First-principles data

monoclinic AuTeI in P21/c; HSE06 with spin–orbit coupling; undoped Seebeck coefficient (600 K) -33 μV/K; undoped Seebeck coefficient (900 K) -48 μV/K